Simulation summary

EtNH2 adsorbed on α-cristobalite SiO2(101) with 2.4 OSiMe3 and 2.4 OH per nm² (intact molecule, surface coverage 0.61 nm^-2) was studied in r²SCAN+rVV10 (remark: distant slab atoms move, so it may depend on the cell's size; one of several forms of this termination), where its distortion energy of the surface on adsorption equals 0.40 eV, its adsorbate distortion energy equals 0.00 eV, its interaction energy (E_int) of the distorted fragments, adsorbate and surface equals -1.29 eV and its E_ads,nl (nonlocal dispersion part of the adsorption energy) equals -0.34 eV.
Li on Zn's site next to Si on Ga's site in InGaZnO4 (P2/m) (with its cations ordered, in its lowest form at each charge) was studied in HSEsol (remark: the supercell may bias an open shell's anisotropy; not checked against measurements), where its dE_f/dε_∥ ((001) biaxial strain, tension positive, charge state +1, EF = E_VBM) equals 200 meV/% and its slope of defect formation energy vs. tensile strain, uniaxial stress along [100], charge +1, Fermi level at the valence band edge equals 25 meV/%.